Computed values

Task: estimate the vdW-DF2 result for TiF₄ adsorbate on the clean (111) surface of rhodium (non-dissociative adsorption, θ = 1.01 nm⁻²).
Answer: shortest Ti_ads–Rh_surf bond distance 2.51 angstrom